Task: estimate the DFT (LDA) result for a neutral native potassium interstitial (K_i) in B1 KH (32-atom cell) (remark: doubtful).
Answer: total magnetic moment per cell 0.000 Bohr magnetons and maximum spin magnetic moment on a single atom 0.000 Bohr magnetons

Q: What does DFT-PBEsol give for a neutral K vacancy in K4AuCuAs2 (C2/m) (32-atom cell, from the pure elements)?
A: The ΔEf is 1.3 eV.

Task: estimate the r2SCAN+SOC result for Si substituting for As (4-fold site) in Ca2Ni4PAs3 (C222) (1 in 9).
Answer: electronic DOS in a window of about ±0.4 eV centered on the Fermi energy 0.547 states/eV per atom

Task: estimate the PET-MAD-S 1.6 (machine-learned potential) result for a neutral niobium vacancy (VNb) in Ta2NbAl9 (I4/mmm) (48-atom cell, from the pure elements).
Answer: ΔEf 3.0 eV

Task: estimate the PET-OMat-S (machine-learned potential) result for Y2Ir6AlB3 (P-6m2).
Answer: highest phonon frequency at q = 0 for the cell used in the calculation 671.5 cm-1 and E_mix (ref. YIr3B2 and YIr3Al2, both P6/mmm) 56.93 meV per atom

Q: What does DFT-PBEsol give for a lead atom occupying a silver lattice site (PbAg) in AgInSn2 (P4/mmm) (1 in 9)?
A: The substitution energy is 0.3 eV.

Q: What does DFT (LDA) give for the (100) face of VO (P4/nmm) (7.0 Å film) (remark: doubtful: it includes the strain energy of another functional's geometry)?
A: The surface energy γ is 1.5 J/m^2.

Q: What does DFT-HSE06 give for the (001) face of IrSbTe (P2_13) (9.6 Å film)?
A: The valence band maximum below the vacuum level is 5.1 eV.

Q: What does DFT-r2SCAN give for BaAu2InBi (I-4m2)?
A: The lattice constant a is 4.774 Å, the unit cell dimension c is 12.17 Å, the density ρ is 10.24 g/cc, the mean nearest-neighbour distance is 2.987 Å and the smallest interatomic separation is 2.729 Å.

Task: estimate the DFT-PBEsol result for a neutral zirconium vacancy (VZr) in a sheet of ZrSHBr (48-atom cell) (remark: doubtful).
Answer: electron affinity (EA) 5.0 eV

Q: What does DFT (LDA) give for Ti2SnN (P6_3/mmc) (remark: doubtful: it includes the strain energy of another functional's geometry)?
A: The formation energy from the elements is -1.4 eV atom⁻¹.

Q: What does LAK give for a sulfur atom occupying a nitrogen lattice site (SN) (site 2 of 2) in TaNbN (Cm) (11.1% S)?
A: The electronic DOS in a window of about ±0.4 eV centered on the Fermi energy is 0.452 states/eV per atom.

Task: estimate the DFT-r2SCAN result for RuFeRhGa (F-43m).
Answer: V/N 13 A^3/atom

Task: estimate the DFT-PBEsol result for a neutral niobium vacancy (VNb) (site 2 of 2) in ordered Ta0.5Nb0.5P (C2) (36-atom cell, from the pure elements) (remark: doubtful).
Answer: ΔEf 4.8 eV

Task: estimate the DFT-PBEsol result for an indium atom occupying a gallium lattice site (InGa) in MgHfRhGa (F-43m) (1 in 8).
Answer: electronic DOS in a window of about ±0.4 eV centered on the Fermi energy 0.451 states/eV per atom

Task: estimate the rMS-RPBEl result for AgInSe2 (Pna2_1).
Answer: calculated E_gap 0.4 eV
Measurements on AgInSe2 (chalcopyrite, I-42d) find a band gap of 1.2 eV (direct).

Task: estimate the PET-OMat-S (machine-learned potential) result for CoGa2 (P4/mmm).
Answer: θD from elastic constants 390.0 K

Task: estimate the HSE12s result for the (11-20) surface of Ni3Cu2Ga (P-3m1) (7.9 Å film).
Answer: calculated E_gap 0.0 eV

Task: estimate the DFT (LDA) result for a bromine atom occupying a selenium lattice site (BrSe) in rock-salt PbSe (1 in 16).
Answer: calculated energy gap between occupied and unoccupied states 0.000 eV

Q: What does DFT-r2SCAN give for Cr2In4SeS7 (Cm)?
A: The calculated E_gap is 0.0 eV.

Q: What does DFT-HSE06 give for a neutral oxygen vacancy (VO) (next to 1 Mo) in MoIn2SbO8 (Cmmm) (24-atom cell) (remark: not the ground state)?
A: The calculated maximum gap around the Fermi energy is 1.067 eV, the calculated energy gap between occupied and unoccupied states is 1.067 eV, the total magnetic moment per cell is 2 Bohr magnetons and the maximum spin magnetic moment on a single atom is 0.577 Bohr magnetons.

Task: estimate the DFT-r2SCAN result for a neutral yttrium-on-scandium antisite defect (YSc) in Mg2Y3Sc (P4/mmm) (54-atom cell).
Answer: maximum atomic displacement in the host lattice 0.194 Å

Task: estimate the DFT-HSE06 result for Sc3Te2S2 (C2/m).
Answer: calculated E_gap 0.0 eV

Task: estimate the DFT (LDA) result for Sc3Zn2Ga (P4/mmm).
Answer: electronic DOS in a window of about ±0.4 eV centered on the Fermi energy 0.761 states/eV per atom

Task: estimate the DFT-r2SCAN result for the (100) face of AgCd2GaSe4 (I-42m) (6.0 Å film).
Answer: surface energy γ 0.6 J/m^2

Task: estimate the DFT-PBEsol result for IrAsTe (Pmn2_1).
Answer: VRH shear modulus G 82.78 GPa, modulus of elasticity (Hill average) 209.3 GPa, ν_VRH 0.264, longitudinal wave velocity of the polycrystalline aggregate 4.899 km/s, transverse sound velocity vt of the polycrystalline aggregate 2.774 km/s and θD from elastic constants 336.6 K

Q: What does DFT-HSE06 give for Si substituting for P (site 2 of 3) in In5GaP6 (P1) (1 in 18)?
A: The calculated maximum gap around the Fermi energy is 1.339 eV and the calculated energy gap between occupied and unoccupied states is 0.000 eV.

Task: estimate the DFT-HSE06 result for a neutral H interstitial in Sc2Pd8Te (P4/mmm) (33-atom cell).
Answer: electronic DOS in a window of about ±0.4 eV centered on the Fermi energy 0.200 states/eV per atom

Task: estimate the DFT-HSE06 result for the (100) surface of Na2TlPO4 (I-42m) (5.6 Å film).
Answer: calculated minimum direct band gap 4.431 eV

Q: What does SevenNet-0+D3(BJ) (machine-learned potential) give for the (010) face of MgSnPAs (Cc) (8.5 Å film)?
A: The surface energy γ is 0.7 J/m^2.

Task: estimate the r2SCAN-L result for a neutral tantalum-on-palladium antisite defect (TaPd) (site 4 of 4) in TaPd9Sb2 (P4/mmm) (24-atom cell).
Answer: electronic DOS in a window of about ±0.4 eV centered on the Fermi energy 0.538 states/eV per atom

Q: What does r2SCAN+rVV10+SOC give for a silicon atom occupying a copper lattice site (SiCu) in stannite Cu2HgSnTe4 (1 in 8) (remark: doubtful: it includes the strain energy of another functional's geometry)?
A: The substitution energy is 2.5 eV.